{"compound": "Fm-3m Ni(111) on P63mc GaN(0001)A", "method": "r2SCAN+rVV10", "remark": "this method failed a lab check: work of separation", "work of separation [J/m²]": 3.46}
{"compound": "WSSe/MoTe₂ vdW heterojunction", "method": "r2SCAN+rVV10", "binding energy [meV/Å²]": 17.4, "spacing [Å]": 3.75, "interface dipole [eV]": -0.0147}
{"compound": "FeAl₆(001) (Cmcm) on top of AgCu₂PS₄(010) (Pmn2₁)", "method": "r2SCAN+rVV10", "shortest distance across [Å]": 2.22, "interface dipole [eV]": -1.31}
{"compound": "SrSe(100) (Fm-3m) on top of Mg₂Si(110) (Fm-3m)", "method": "r2SCAN+rVV10", "work of separation [J/m²]": 0.868, "shortest distance across [Å]": 2.84, "interface dipole [eV]": -1.70}
{"compound": "GaN(11-20) (P6₃mc) on top of HfO₂(210) (Pca2₁)", "method": "r2SCAN+rVV10", "work of separation [J/m²]": 1.67, "shortest distance across [Å]": 1.90, "interface dipole [eV]": 0.593}
{"compound": "Fm-3m RbCl(100) on Fm-3m CaO(100), fit 2", "method": "r2SCAN+rVV10", "work of separation [J/m²]": 0.269, "shortest distance across [Å]": 3.17, "interface dipole [eV]": -0.400}
{"compound": "TaSi₂(10-10) (P6₄22)/ZnS(110) (F-43m) Schottky contact", "method": "r2SCAN+rVV10 with HSE06 band edges", "remark": "this method failed a lab check: a barrier's change between two metals on one substrate", "electron barrier [eV]": 1.41, "hole barrier [eV]": 1.99}
{"compound": "SrTe(100) (Fm-3m) on top of CaO(100) (Fm-3m), coincidence cell 2", "method": "r2SCAN+rVV10", "work of separation [J/m²]": 0.423, "shortest distance across [Å]": 2.58, "interface dipole [eV]": 0.957}
{"compound": "CuBeAlSi2S7", "space_group": "P61", "system": "(0001) surface", "method": "r2SCAN", "remark": "may be polar", "surface energy [J/m²]": 0.6}
{"compound": "Cd1 Ge1 In2 N4", "space_group": "Pmn2₁", "method": "r2SCAN", "density [g/cm³]": 6.81, "energy above competing phases [meV/atom]": -3, "cohesive energy [eV/atom]": 3.72}
{"compound": "Al15 Nb1 Ta2 Zr2", "space_group": "I4mm", "method": "r2SCAN", "volume [Å³ per atom]": 16}
{"compound": "B1 Ge2 Hf3 Ti3", "space_group": "P-62m", "method": "r2SCAN", "net moment [μB per atom]": 0.0}
{"compound": "MoS2 on ZrS2", "method": "r2SCAN+rVV10 with HSE06 band edges", "remark": "this method failed a lab check: barrier for holes", "hole barrier from the lower sheet into the upper [eV]": -0.745}
{"compound": "Pt(111) (Fm-3m) on top of HoMg(100) (Pm-3m), coincidence cell 4", "method": "r2SCAN+rVV10", "work of separation [J/m²]": 4.90, "shortest distance across [Å]": 2.60, "contact potential [eV]": 2.84}
{"compound": "Zr in the Cu matrix (T = 500 K)", "method": "r2SCAN", "free energy of segregation to grain boundaries [eV]": -1.06, "segregation energy at the deepest site [eV]": -1.22, "volume added per dissolved atom [Å³]": 11.8}
{"compound": "MoO₃(100) (Pnma)/HgF₂(110) (Fm-3m) stack", "method": "r2SCAN+rVV10 with HSE06 band edges", "valence offset (film less substrate) [eV]": -1.67, "conduction offset (film less substrate) [eV]": -0.956}
{"compound": "PtSSe/WSSe vdW heterojunction", "method": "r2SCAN+rVV10 with HSE06 band edges", "electron barrier from the lower sheet into the upper [eV]": -0.535}
{"compound": "PbClF(001) (P4/nmm)/CdS(10-10) (P6₃mc) stack", "method": "r2SCAN+rVV10 with HSE06 band edges", "valence offset (film less substrate) [eV]": -1.23, "conduction offset (film less substrate) [eV]": 0.861}
{"compound": "TiC(100) (Fm-3m) on top of Fe(110) (Im-3m), coincidence cell 2", "method": "r2SCAN+rVV10", "work of separation [J/m²]": 3.60, "shortest distance across [Å]": 1.97, "contact potential [eV]": -0.408}
{"compound": "MoB(001) (I4₁/amd) on top of HfSi₂(010) (Cmcm)", "method": "r2SCAN+rVV10", "work of separation [J/m²]": 3.77, "shortest distance across [Å]": 2.00, "contact potential [eV]": 0.444}
{"compound": "Fd-3m Ge(110) on F-43m GaAs(110)", "method": "r2SCAN+rVV10", "work of separation [J/m²]": 2.10, "shortest distance across [Å]": 2.43, "interface dipole [eV]": 0.140}
{"compound": "P63/mmc Cr2AlC(0001) on I-43d Bi4Ge3O12(100)", "method": "r2SCAN+rVV10", "shortest distance across [Å]": 1.80, "interface dipole [eV]": -0.427}
{"compound": "NbSe₂(0001) (P6₃/mmc) on top of CoSi(111) (P2₁3)", "method": "r2SCAN+rVV10", "work of separation [J/m²]": 2.16, "shortest distance across [Å]": 2.31, "contact potential [eV]": 0.938}
{"compound": "In₀.₁₂₅Ga₀.₈₇₅As₀.₁₈₇₅Sb₀.₈₁₂₅/In₀.₂₅Al₀.₆₂₅Ga₀.₁₂₅Sb heterostructure, coherently strained to (001)-oriented GaSb", "method": "HSE06+SOC", "electron barrier from the first layer into the second [eV]": 0.739, "hole barrier from the first layer into the second [eV]": 0.116, "calculated first layer's gap [eV]": 0.355, "calculated second layer's gap [eV]": 1.21}